crystal; space group; case; theory; remark; result; experiment
CaOs2Al3; P4/mmm; -; r2SCAN; -; formation energy -0.3 eV/atom; -
tetragonal MgRh2NiC (magnesium rhodium nickel carbide); #123; -2.4% biaxial strain in the (110) plane; LAK; -; density of states within about 0.2 eV of the Fermi level 0.229 states/eV per atom; -
rhombohedral CoAuAg2 intermetallic; #160; -; r2SCAN; without LO-TO splitting; highest zone-center phonon 198 cm-1; -
tetragonal Hf2CB; #141; -; PBEsol; -; resistivity at 300 K 8 μΩ cm; -
γ-germanium(IV) nitride; -; -1.5% uniaxial strain along [111]; r2SCAN; -; static dielectric constant 15; Ge3N4 (phase not stated): static permittivity = 6.5 (film)
hexagonal IrRhZn4Si2 (iridium rhodium zinc silicide); #187; -; PBEsol; -; bulk modulus 161 GPa; -
cubic MnPd2Pb intermetallic; #225; +2.4% biaxial strain in the (001) plane; TM; -; "density of states within about 0.2 eV of the Fermi level 0.485 states/eV per atom; mean Fermi velocity 6.355 10⁵ m/s; spin polarisation near the Fermi level -11.67 %; largest spin moment on one atom 4.000 μB; mean in-plane stress, positive in tension 1.069 GPa"; -
GeSi2; P-3m1; +1.5% biaxial strain in the (0001) plane; HSE12; -; calculated band gap 1.2 eV; -
tetragonal ZrPd5Ga intermetallic; #123; -; SevenNet-0 (machine-learned potential); -; formation energy -0.7 eV/atom; -
tetragonal La2NiAs2 (lanthanum nickel arsenide); #139; -; HSE06; -; calculated band gap 0.0 eV; -
rhombohedral BiCaBaSbO6; #146; -; mBEEF; -; "hole mass (harmonic mean over directions) 1.215 m_e; energy of mixing from Ca2BiSbO6 and Ba2BiSbO6 in the R-3 structure 19.75 meV/atom"; -
tetragonal ordered Sn0.1Ge0.9; #119; -; PBEsol; without LO-TO splitting; highest zone-center phonon 275 cm-1; -
cubic cuprous nitride (Cu3N); #221; -; HSE06; -; lowest optical phonon at the zone centre (negative if imaginary) 106.1 cm⁻¹; -
orthorhombic TaCs3Se2Po2; #42; -; PBEsol; -; "density 5.370 g/cm³; mean distance to the nearest neighbour 2.896 Å; lattice constant c 9.160 Å; mean distance from the Cs site to its first shell of neighbours 3.729 Å"; -
tetragonal Co2FePd5 intermetallic; #139; -; HSE06; -; lowest optical phonon at the zone centre (negative if imaginary) 40.75 cm⁻¹; -
chalcopyrite zinc silicon diarsenide; -; -; LDA; -; formation energy -0.2 eV/atom; formation enthalpy = -92.9 kJ/mol